{"compound": "Pb2TiHfO6", "space_group": "P4/mmm", "method": "r2SCAN", "remark": "doubtful", "density [g/cm³]": 9.310, "mean distance from the Hf site to its 6 nearest neighbours [Å]": 2.045}
{"compound": "MnFePBr", "system": "two-dimensional (2D) nanosheet", "method": "LDA (VWN)", "net moment [μB per atom]": 0.9}
{"compound": "monoclinic HfPtS4", "space_group": "P2/m, monoclinic", "method": "rev-vdW-DF2", "energy of formation [eV per atom]": -1.1}
{"compound": "Ba3IrMn2O9", "space_group": "R3m", "method": "PET-OMat-S (machine-learned potential)", "volume [Å³ per atom]": 14}
{"compound": "cubic ordered Sc0.25Al0.75N", "space_group": "Pm-3m, cubic", "method": "PBE", "volume [Å³ per atom]": 9}
{"compound": "D019 Ti3Sn", "space_group": "P63/mmc", "method": "PBEsol", "volume [Å³ per atom]": 17}
{"compound": "tetragonal ordered Hf0.5Zr0.5O2", "space_group": "P-4m2, tetragonal", "system": "uniaxial [110] strain of -0.8%", "method": "WC", "calculated smallest direct gap [eV]": 4.276}
{"compound": "Ba2RuNbO6", "space_group": "P4/mmm", "system": "at 1.5 GPa", "method": "PBE", "density of states within about 0.2 eV of the Fermi level [states/eV per atom]": 0.286, "largest spin moment on one atom [μB]": 0.000}
{"compound": "tetragonal Li3PS4", "space_group": "I-42m, tetragonal", "system": "uniaxial [110] strain of +2%", "method": "r2SCAN", "volume [Å³ per atom]": 20}
{"compound": "Cd4ZnHgTe6", "space_group": "Pm", "system": "+0.75% uniaxial strain along [010]", "method": "PBEsol", "hole mass (harmonic mean over directions) [m_e]": 0.097, "energy relative to the unstrained cell [meV/atom]": 0.230, "uniaxial stress, positive in tension [GPa]": 0.295}
{"compound": "monoclinic ordered Ta0.4Nb0.6As", "space_group": "C2/m, monoclinic", "method": "r2SCAN", "energy of formation [eV per atom]": -0.3}
{"compound": "Al6NP3Sb2", "space_group": "P3m1", "system": "at 3 GPa", "method": "r2SCAN", "volume [Å³ per atom]": 21}
{"compound": "VTe2", "system": "two-dimensional (2D) nanosheet, biaxial strain ε∥ = +2%", "method": "PBEsol", "mean distance to the nearest neighbour [Å]": 2.680, "height between the outermost atoms [Å]": 3.422, "shortest distance from Te to its first shell of neighbours [Å]": 2.680, "longest distance from Te to its first shell of neighbours [Å]": 2.680}
{"compound": "Mo2SSe3", "system": "sheet", "method": "r2SCAN", "calculated band gap [eV]": 1.6}
{"compound": "TiVO4", "space_group": "Cmmm", "system": "-0.5% biaxial strain in the (010) plane", "method": "PBE", "calculated band gap [eV]": 0.0}
{"compound": "cubic BeS", "space_group": "F-43m, cubic", "system": "in the BeSe lattice", "method": "HSE06", "calculated band gap [eV]": 4.4, "experimental value": "unstrained BeS (F-43m): band gap = 5.5 eV"}